{"formula": "a-InGaZnO4 model prepared by cooling at 3 K/ps", "case": "O atom (bonded to 1 In, 1 Ga and 1 Zn; 3.89 Å from the defect) at an O vacancy holding one H (charge +1; as H on metal; the missing O was bonded to 1 In, 1 Ga and 2 Zn; nearest metals Zn at 1.8 Å, In at 2.2 Å, Zn at 2.3 Å, Zn at 3.0 Å and Ga at 3.1 Å)", "xc": "LAK on r²SCAN geometries", "remark": "such values missed their lab check; a learned potential made the glass", "¹⁷O quadrupolar coupling constant C_Q [MHz]": 4.64}